r2SCAN gives Ni3Ge [P63/mmc] a DOS near EF (about ±0.2 eV) of 0.665 states/eV per atom.
HSE06 predicts that B19 TiPd [Pmma] (+1.12% shear strain between [001] and [100]) has a DOS near EF (about ±0.2 eV) of 0.780 states/eV per atom, an average band velocity magnitude at EF of 3.862 10⁵ m/s, a strain energy per atom of 0.190 meV/atom and a shear stress τ of 0.377 GPa.
PBEsol gives V3Ni2 [I4/mmm] (+2% uniaxial strain along [001], other dimensions held) a DOS near EF (about ±0.2 eV) of 0.913 states/eV per atom, a strain energy per atom of 5.607 meV/atom and an axial stress under uniaxial loading (tensile positive) of 7.469 GPa.
PBEsol predicts that hexagonal AuPd [P6̄m2] has a DOS near EF (about ±0.2 eV) of 0.622 states/eV per atom, an average band velocity magnitude at EF of 5.199 10⁵ m/s, a Hill shear modulus of 49.64 GPa, an aggregate Young's modulus Y (VRH) of 137.0 GPa, a C11 of 270.4 GPa and a C12 of 163.5 GPa.
PBEsol gives orthorhombic W₂Ru₃Ir₃ [Amm2] a DOS near EF (about ±0.2 eV) of 0.524 states/eV per atom, a Hill shear modulus of 224.8 GPa, an aggregate Young's modulus Y (VRH) of 560.3 GPa, a Poisson's ratio (Hill) of 0.246, a vL (polycrystal) of 6.018 km/s and a transverse wave speed cT in a polycrystalline solid of 3.493 km/s.
OFR2 gives orthorhombic niobium subnitride [Pnnm] a DOS near EF (about ±0.2 eV) of 0.478 states/eV per atom.
HSE06 predicts that trigonal MgLuPt₂Al₂ [P3̄m1] has a DOS near EF (about ±0.2 eV) of 0.367 states/eV per atom.
HSE06 predicts that L12 NbCo3 [Pm-3m] has a DOS near EF (about ±0.2 eV) of 0.384 states/eV per atom and an average band velocity magnitude at EF of 4.445 10⁵ m/s.
r2SCAN+SOC gives MgAu2ZnGa [P3m1] a DOS near EF (about ±0.2 eV) of 0.227 states/eV per atom.
PBEsol gives tetragonal Co₂PdPt₅ [I4/mmm] (+2.4% uniaxial strain along [001], other dimensions held) a DOS near EF (about ±0.2 eV) of 1.426 states/eV per atom, an electron spin polarization in an energy window around EF of -48.31 %, a largest single-site spin moment (m_max) of 1.985 μ_B and an axial stress under uniaxial loading (tensile positive) of 7.910 GPa.
HSE06 gives cubic ScZrZn₂ [Fm3̄m] a DOS near EF (about ±0.2 eV) of 0.602 states/eV per atom, an average band velocity magnitude at EF of 3.546 10⁵ m/s, a Hill shear modulus of 53.49 GPa, an aggregate Young's modulus Y (VRH) of 134.8 GPa, a C11 of 129.6 GPa and a C12 of 75.94 GPa.
LAK predicts that LaZrSi [P4/nmm] has a DOS near EF (about ±0.2 eV) of 1.187 states/eV per atom.
PBEsol gives tetragonal Ir₃ZnGa₂ [P4/mmm] a DOS near EF (about ±0.2 eV) of 0.177 states/eV per atom, a Hill shear modulus of 100.5 GPa, an aggregate Young's modulus Y (VRH) of 265.2 GPa, a C11 of 368.3 GPa, a C12 of 187.9 GPa and a C13 of 183.3 GPa.
HISS gives tetragonal ZrTi₂InB [P4/mmm] a DOS near EF (about ±0.2 eV) of 0.442 states/eV per atom.
PBEsol predicts that cubic Ni₃AgN [Pm3̄m] (+1.5% biaxial strain in the (001) plane) has a DOS near EF (about ±0.2 eV) of 1.051 states/eV per atom, an electron spin polarization in an energy window around EF of -4.81 %, a largest single-site spin moment (m_max) of 0.068 μ_B, a strain energy per atom of 5.283 meV/atom and an average in-plane stress (tensile positive) of 5.080 GPa.
HSE06 gives cubic IrPdCuGa [F4̄3m] a DOS near EF (about ±0.2 eV) of 0.257 states/eV per atom and an average band velocity magnitude at EF of 7.514 10⁵ m/s.
HSEsol gives tetragonal ZnPt₅P [P4/mmm] a DOS near EF (about ±0.2 eV) of 0.317 states/eV per atom.
r2SCAN predicts that monoclinic InAu₂Bi [Pm] (at 2 GPa) has a DOS near EF (about ±0.2 eV) of 0.375 states/eV per atom and an average band velocity magnitude at EF of 9.779 10⁵ m/s.
LDA gives tetragonal CaPdNiP₂ [I4̄m2] a DOS near EF (about ±0.2 eV) of 0.427 states/eV per atom.
rev-vdW-DF2 predicts that hexagonal YMnPb [P6₃/mmc] has a DOS near EF (about ±0.2 eV) of 1.214 states/eV per atom, an electron spin polarization in an energy window around EF of -51.61 % and a largest single-site spin moment (m_max) of 3.457 μ_B.
PBEsol gives rhombohedral CuGePSe [R3m] a DOS near EF (about ±0.2 eV) of 0.180 states/eV per atom and an average band velocity magnitude at EF of 4.160 10⁵ m/s.
r2SCAN gives YIrNiP2 [I-4m2] a DOS near EF (about ±0.2 eV) of 0.607 states/eV per atom, an orientationally averaged unscreened plasma frequency of 4.022 eV, an in-plane Drude plasma frequency of 3.259 eV, an ωp ∥ c of 5.225 eV, a ρ0λ averaged over transport directions of 13.32 10⁻¹⁶ Ω m² and a ρλ perpendicular to the c-axis of 17.91 10⁻¹⁶ Ω m².
WC predicts that D022 titanium trialuminide has a DOS near EF (about ±0.2 eV) of 0.442 states/eV per atom and an average band velocity magnitude at EF of 4.586 10⁵ m/s.
PBEsol predicts that tetragonal RuIr₂CuAl₄ [P4mm] has a DOS near EF (about ±0.2 eV) of 0.237 states/eV per atom, a Hill shear modulus of 109.8 GPa, an aggregate Young's modulus Y (VRH) of 279.1 GPa, a C11 of 350.9 GPa, a C12 of 125.8 GPa and a C13 of 152.6 GPa.